The (010) surface of Ba15Sr8EuAs16 (P1) was studied in r2SCAN, where its γ_surf equals 0.44 J/m2.